First-principles data

the first intermediate in the aqueous cleavage of the Si-N bond of SiF3-NHBH2 (a cluster model of SiBN) by HF with H3O⁺, 3 further explicit waters, etchant at 1 mol/L, its parts already together, associative path; at this point: adduct by ωB97M-V/SMD//B3LYP-D4 => WBI(Si–N_leaving) 0.70, IAO-derived charge of the silicon center 2.02 e, intrinsic atomic orbital (IAO) charge of the departing nitrogen -0.96 e
MoSi2 (moly disilicide) (I4/mmm, #139), Mo excess of 0.2 at.% by PBEsol + dilute-defect thermodynamics (remark: the same calculation in r2SCAN missed its lab check on diffusion in compounds; a lower path may exist; may not be converged with the cell's size) => effective activation energy for Mo-vacancy-mediated diffusion in the basal plane at 300 °C (formation + migration) 10.69 eV, Q_eff ⊥ c (300 °C, Si antisite-vacancy pair, formation + migration) 16.97 eV, Q_2V,eff (⟂ c, 300 °C), E_f,2V + E_m,2V 9.29 eV, E_a,eff(Mo_i, basal, 300 °C), formation + migration 7.05 eV
amorphous Si2N2O with 1.7 NH2, 3.4 OH and 3.4 NH per nm², etch step (*NH)2(*O)SiF + H2O(g) → (*NH)2SiF(OH) + *OH (H2O breaking the Si-O back bond), at the Si that starts bonded to F at 1.59, O at 1.64, N at 1.69 and N at 1.71 Å, whose 1.64 Å bond breaks, 1.18 nm² cell by rev-vdW-DF2//r²SCAN+rVV10 (remark: r2SCAN+rVV10 missed its lab check on barriers; a lower path may exist; its edge-sharing tetrahedra may be unusually reactive; one patch of a glass that a learned potential made; one site of one small amorphous model; the surface is metastable, as it has a lower form) => forward barrier from the adsorbed state 1.80 eV, saddle-point energy relative to the separated-reactant asymptote 1.31 eV, E_a (reverse) 1.83 eV
substitutional vanadium on an niobium site in a-NbN, averaged over sites by r2SCAN (remark: not checked against measurements; a learned potential made the glass; sites were chosen for an easy hop of the host's atom) => binding energy of the solute–V_Nb pair at neighbouring sites (positive = bound) -0.11 eV, migration barrier into a neighboring Nb vacancy 0.89 eV, vacancy-hop activation energy relative to Nb self-diffusion (migration barrier difference minus binding energy) -0.42 eV